DFT results

compound; symmetry; system; functional; remark; surface energy σ [J/m^2]
Mg2IrZn2(110) surface; C2/c; 8.5 Å slab; PBEsol; -; 1.10
BaCu2Si(010) surface; Pmmn; 13.1 Å slab; r²SCAN; -; 0.93
TiMo; Pmmn; (010) surface, 4.7 Å film; HSE06; doubtful: it includes the strain energy of another functional's geometry; 2.65
IrSi(010) surface; P21/c; 15.9 Å slab; PBEsol; -; 2.27